Calculated properties

| Compound | Space group | Case | Theory | Remark | Result |
|---|---|---|---|---|---|
| Cs$_2$CaZn$_2$S$_4$ | C2/m | +2% uniaxial deformation along [010], cell otherwise fixed | hybrid DFT (HSE06) | - | mean nearest-neighbour (NN) spacing 2.659 Å; shortest bond length from Zn to its first coordination sphere 2.287 Å; longest Zn bond length in the first coordination shell 2.458 Å |
| TiMo$_2$Si$_3$Ge$_3$ | C2 | +2.4% uniaxial deformation along [010], cell otherwise fixed | DFT (r2SCAN) | - | mean nearest-neighbour (NN) spacing 2.569 Å; shortest bond length from Si to its first coordination sphere 2.557 Å; longest Si bond length in the first coordination shell 2.875 Å |
| SnHgZn2S4 | I-42m | -3% biaxial strain in the (001) plane, other dimensions held | hybrid DFT (HSE06) | - | mean nearest-neighbour (NN) spacing 2.403 Å; shortest bond length from Zn to its first coordination sphere 2.330 Å; longest Zn bond length in the first coordination shell 2.330 Å |
| V$_7$Ga$_2$O$_6$ | C2/m | lattice fixed to that of Ti$_7$Ga$_2$O$_6$ | DFT (r2SCAN) | - | mean nearest-neighbour (NN) spacing 2.064 Å; avg. 1NN shell distance (V site) 2.033 Å |
| Sc$_2$Te | P$\bar{3}$m1 | lattice fixed to that of Sc$_2$Se | r2SCAN+rVV10 | - | mean nearest-neighbour (NN) spacing 2.850 Å; mean distance between the tellurium site and the 6 closest atoms 2.800 Å |
| HfZrV4 | Cm | on the lattice of ZrTaV4 | DFT (r2SCAN) | - | mean nearest-neighbour (NN) spacing 2.596 Å; mean distance between the hafnium site and the 16 closest atoms 3.013 Å |
| Tl$_2$S | P$\bar{3}$m1 | lattice fixed to that of Tl$_2$Se | DFT (r2SCAN) | - | mean nearest-neighbour (NN) spacing 3.001 Å; mean distance between the sulfur site and the 6 closest atoms 3.001 Å |
| Ba$_9$Ge$_4$O | I4/m | +1.5% uniaxial deformation along [001], cell otherwise fixed | hybrid DFT (HSE06) | - | mean nearest-neighbour (NN) spacing 3.074 Å; shortest bond length from O to its first coordination sphere 2.714 Å; longest O bond length in the first coordination shell 2.833 Å |
| LaCdIn$_2$Al$_4$ | P4/mmm | +3% uniaxial deformation along [110], cell otherwise fixed | DFT (r2SCAN) | - | mean nearest-neighbour (NN) spacing 2.850 Å; shortest bond length from La to its first coordination sphere 3.619 Å; longest La bond length in the first coordination shell 4.041 Å |
| ordered Sn$_{0.5}$Ge$_{0.5}$O$_2$ | - | sheet | DFT (r2SCAN) | - | mean nearest-neighbour (NN) spacing 1.955 Å; thickness between the outermost atoms 1.967 Å; unit cell dimension a 3.036 Å; b-axis lattice constant 5.263 Å; mean distance between the oxygen site and the 3 closest atoms 2.010 Å |
| NaCl-type ErP | - | (110) biaxial strain, ε$_∥$ = +3.6%, ε$_⊥$ = 0 | DFT (PBEsol) | not the ground state | mean nearest-neighbour (NN) spacing 2.828 Å; shortest bond length from Er to its first coordination sphere 2.828 Å; longest Er bond length in the first coordination shell 2.878 Å |
| Cr2B | Fddd | +3.6% biaxial strain in the (001) plane, other dimensions held | DFT (r2SCAN) | - | mean nearest-neighbour (NN) spacing 2.211 Å; shortest bond length from B to its first coordination sphere 2.179 Å; longest B bond length in the first coordination shell 2.256 Å |
| CrB | Cmcm | +3% shear strain between [001] and [100] | DFT (r2SCAN) | - | mean nearest-neighbour (NN) spacing 1.943 Å; shortest bond length from B to its first coordination sphere 1.769 Å; longest B bond length in the first coordination shell 1.769 Å |
| HfCuPb | Pnma | (100) biaxial strain, ε$_∥$ = +2%, ε$_⊥$ = 0 | DFT (r2SCAN) | - | mean nearest-neighbour (NN) spacing 2.715 Å; shortest bond length from Hf to its first coordination sphere 2.799 Å; longest Hf bond length in the first coordination shell 3.405 Å |
| WSi$_8$ | I4/mmm | lattice fixed to that of WAl$_8$ | DFT (r2SCAN) | - | mean nearest-neighbour (NN) spacing 2.722 Å; mean distance between the silicon site and the 12 closest atoms 2.818 Å |
| FePt$_3$B$_4$ | Pmm2 | lattice fixed to that of FeNi$_3$B$_4$ | DFT (PBEsol) | - | mean nearest-neighbour (NN) spacing 1.914 Å; mean distance between the platinum site and the 7 closest atoms 2.159 Å |
| Cu$_6$PbWS$_8$ | F$\bar{4}$3m | lattice fixed to that of Cu$_6$PbWSe$_8$ | DFT (r2SCAN) | - | mean nearest-neighbour (NN) spacing 2.353 Å; mean distance between the sulfur site and the 4 closest atoms 2.415 Å |
| Ru7Ni | P2/m | on the lattice of Fe7Ni | DFT (PBEsol) | - | mean nearest-neighbour (NN) spacing 2.333 Å; mean distance between the ruthenium site and the 8 closest atoms 2.438 Å |
| Y2CoPdC | P4/mmm | +2% biaxial strain in the (001) plane, other dimensions held | DFT (r2SCAN) | - | mean nearest-neighbour (NN) spacing 2.347 Å; shortest bond length from Co to its first coordination sphere 1.786 Å; longest Co bond length in the first coordination shell 1.786 Å |
| CaPdPO$_6$ | P312 | (0001) biaxial strain, ε$_∥$ = -3.6%, ε$_⊥$ = 0 | DFT (r2SCAN) | - | mean nearest-neighbour (NN) spacing 1.773 Å; shortest bond length from P to its first coordination sphere 1.678 Å; longest P bond length in the first coordination shell 1.678 Å |
| SbGa3N2P2 | P3m1 | on the lattice of SbAl3N2P2 | DFT (r2SCAN) | - | mean nearest-neighbour (NN) spacing 2.058 Å; avg. 1NN shell distance (Ga site) 1.960 Å |
| TiReSe$_4$ | P$\bar{3}$m1 | lattice fixed to that of TiReS$_4$ | rev-vdW-DF2 | - | mean nearest-neighbour (NN) spacing 2.508 Å; mean distance between the selenium site and the 3 closest atoms 2.512 Å |
| CoFe$_7$ | Fm$\bar{3}$m | lattice fixed to that of CoCu$_7$ | DFT (PBEsol) | - | mean nearest-neighbour (NN) spacing 2.510 Å; mean distance between the iron site and the 12 closest atoms 2.510 Å |
| Ca$_2$CdPBi | Cmc2$_1$ | -2.25% uniaxial deformation along [100], cell otherwise fixed | hybrid DFT (HSE06) | - | mean nearest-neighbour (NN) spacing 2.848 Å; shortest bond length from Cd to its first coordination sphere 2.672 Å; longest Cd bond length in the first coordination shell 2.842 Å |
| KNbO$_3$ | Amm2 | [001]–[100] shear strain: +3% | hybrid DFT (HSE06) | - | mean nearest-neighbour (NN) spacing 2.045 Å; shortest bond length from Nb to its first coordination sphere 1.855 Å; longest Nb bond length in the first coordination shell 2.205 Å |
| Ta$_6$CuAu | P4/mmm | lattice fixed to that of Ta$_6$AgAu | DFT (r2SCAN) | - | mean nearest-neighbour (NN) spacing 2.837 Å; mean distance between the copper site and the 14 closest atoms 3.003 Å |
| Hf6NO | P-3 | +2% biaxial strain in the (0001) plane, other dimensions held | DFT (r2SCAN) | - | mean nearest-neighbour (NN) spacing 2.254 Å; shortest bond length from N to its first coordination sphere 2.239 Å; longest N bond length in the first coordination shell 2.261 Å |
| NbSnS$_2$Se$_2$ | C2/m | [010]–[001] shear strain: +4.5% | r2SCAN+D3(BJ) | - | mean nearest-neighbour (NN) spacing 2.553 Å; shortest bond length from Nb to its first coordination sphere 2.483 Å; longest Nb bond length in the first coordination shell 2.607 Å |
| WMn$_2$B$_4$ | Immm | (010) biaxial strain, ε$_∥$ = +4.5%, ε$_⊥$ = 0 | DFT (PBEsol) | - | mean nearest-neighbour (NN) spacing 2.020 Å; shortest bond length from W to its first coordination sphere 2.391 Å; longest W bond length in the first coordination shell 2.487 Å |
| ordered MnSe$_{0.5}$Te$_{0.5}$ | Pmmn | lattice fixed to that of Cd$_2$SeTe | DFT (r2SCAN) | - | mean nearest-neighbour (NN) spacing 2.864 Å; mean distance between the manganese site and the 6 closest atoms 2.952 Å |
| Mg$_2$PbZnTe$_4$ | Pm | +1.5% uniaxial deformation along [100], cell otherwise fixed | DFT (r2SCAN) | - | mean nearest-neighbour (NN) spacing 2.762 Å; shortest bond length from Mg to its first coordination sphere 2.788 Å; longest Mg bond length in the first coordination shell 2.957 Å |
| Co$_6$HfZr$_2$Si$_6$ | C2/m | [010]–[001] shear strain: +5.4% | DFT (r2SCAN) | - | mean nearest-neighbour (NN) spacing 2.336 Å; shortest bond length from Si to its first coordination sphere 2.215 Å; longest Si bond length in the first coordination shell 2.354 Å |